1. OSn (R3): r²SCAN+rVV10 volumetric mass density 6.16 g/cc, energy above the convex hull of competing phases 89 meV/atom, E_coh 4.53 eV/atom [measured: OSn (P4/nmm): cohesive energy 837.1 kJ/mol (standard enthalpy of atomisation at 298 K); OSn (tetragonal, P4/nmm): density 6.446 g/cm³]